AuCu4In3 (P-6m2) / r2SCAN / calculated band gap: 0.00 eV
W3Mn3Pt2 (P-6m2), +1.5% biaxial strain in the (11-20) plane / LDA / density of states within about 0.2 eV of the Fermi level: 0.957 states/eV per atom